process CH3C(O)OOH + SiHF2(GeH3) → CH3COOH + SiHF2(OGeH3) in the aqueous phase, 1 molar in pure water, molecules treated as undissociated, explicit solvent omitted
functional: ωB97M-V/C-PCM//B3LYP-D4
remark: checked against only a few measurements
change in Gibbs energy on reaction at 25 °C: -479.6 kJ mol⁻¹

reaction Si(OH)2(CH3)2 + H3PO4 → Si(OH)(CH3)2(OP(O)(OH)2) + H2O in aqueous solution, 1 molar in pure water, molecules treated as undissociated, explicit solvent omitted
functional: LC-ωPBE-D3(BJ)/SMD//B3LYP-D4
remark: checked against only a few measurements
change in Gibbs energy on reaction at 25 °C: -5.0 kJ mol⁻¹